formula & space group & method & result & experiment \\
\hline
LiTlCl4 & No. 82 & r2SCAN+rVV10 & mass density 3.69 g/cm³; energy relative to competing phases 51 meV per atom; cohesive energy (E_coh) 2.82 eV atom⁻¹ & - \\
hexagonal β-copper(I) thiocyanate & - & r2SCAN & mass density 2.98 g/cm³; energy relative to competing phases 282 meV per atom; cohesive energy (E_coh) 4.68 eV atom⁻¹ & CuSCN (phase not stated): density = 2.85 g/cm³ (288 to 298 K) \\
GdIrH2 & No. 63 & r2SCAN & mass density 11.67 g/cm³; energy relative to competing phases 3 meV per atom; cohesive energy (E_coh) 4.67 eV atom⁻¹; electronic density of states at the Fermi level N(E_F) 0.10 per eV per atom & - \\
LiRh & No. 62 & r2SCAN+rVV10 & mass density 6.75 g/cm³; cohesive energy (E_coh) 3.74 eV atom⁻¹; electronic density of states at the Fermi level N(E_F) 0.625 per eV per atom & - \\
LiIn2 & No. 139 & r2SCAN & mass density 5.91 g/cm³; cohesive energy (E_coh) 2.36 eV atom⁻¹; electronic density of states at the Fermi level N(E_F) 0.251 per eV per atom & - \\
Mn2ON & No. 123 & r2SCAN & mass density 5.79 g/cm³; energy relative to competing phases 66 meV per atom; cohesive energy (E_coh) 4.70 eV atom⁻¹; electronic density of states at the Fermi level N(E_F) 0.29 per eV per atom & - \\
BiTiSbO6 & No. 149 & r2SCAN & mass density 6.70 g/cm³; energy relative to competing phases 27 meV per atom; cohesive energy (E_coh) 5.04 eV atom⁻¹ & - \\
SrCaZr2O6 & No. 105 & PBEsol & mass density 5.10 g/cm³ & - \\
InSn2I4Cl & I4/mcm & r2SCAN & mass density 5.21 g/cm³; energy relative to competing phases 31 meV per atom; cohesive energy (E_coh) 2.53 eV atom⁻¹ & - \\
rubidium hydrogen selenide & No. 26 & r2SCAN+rVV10 & mass density 3.75 g/cm³; energy relative to competing phases -94 meV per atom; cohesive energy (E_coh) 2.80 eV atom⁻¹ & - \\
LiScCu2 & No. 225 & PBE & mass density 4.81 g/cm³; energy relative to competing phases 90 meV per atom; cohesive energy (E_coh) 3.30 eV atom⁻¹; electronic density of states at the Fermi level N(E_F) 0.85 per eV per atom & - \\
AcTh2N3 & No. 71 & PBEsol & mass density 11.36 g/cm³; electronic density of states at the Fermi level N(E_F) 0.35 per eV per atom & - \\
YSc2Se3I3 & No. 59 & r2SCAN+rVV10 & mass density 4.53 g/cm³; energy relative to competing phases 24 meV per atom; cohesive energy (E_coh) 4.60 eV atom⁻¹ & - \\
LiYRh4 & F-43m & PBEsol & mass density 8.68 g/cm³; electronic density of states at the Fermi level N(E_F) 1.19 per eV per atom & - \\
SrCaN & No. 160 & r2SCAN & mass density 2.94 g/cm³; energy relative to competing phases 20 meV per atom; cohesive energy (E_coh) 3.66 eV atom⁻¹; electronic density of states at the Fermi level N(E_F) 0.27 per eV per atom & - \\
Ba2HgP2 & No. 72 & r2SCAN & mass density 5.72 g/cm³; energy relative to competing phases 83 meV per atom; cohesive energy (E_coh) 3.19 eV atom⁻¹ & - \\